{"compound": "cubic RuSi", "space_group": "No. 221", "system": "shear plane (110), shear direction [1-11], remaining stresses zero", "method": "DFT-r2SCAN", "G (small strain) [GPa]": 128}
{"compound": "tetragonal AlTi", "space_group": "No. 123", "system": "L1₀ structure, shear on the (001) plane in the [110] direction, all other stress components relaxed", "method": "DFT-r2SCAN", "G (small strain) [GPa]": 124}